Calculated properties

BaIrZn2In (P4/mmm, tetragonal) | DFT (r2SCAN) | ⟨V_Bader⟩(Ba) 28.7 Å³ | ⟨V_Bader⟩(Ir) 27.1 Å³ | ⟨V_Bader⟩(Zn) 21.0 Å³ | ⟨V_Bader⟩(In) 26.4 Å³